[HSE] La5Rh2Au [Fmmm], Pd(Rh), 1 in 8: DOS within ~0.4 eV of EF = 0.888 states/eV per atom
[r2SCAN+SOC] CuAu11Si2 [Cm], close pair: DOS within ~0.4 eV of EF = 0.308 states/eV per atom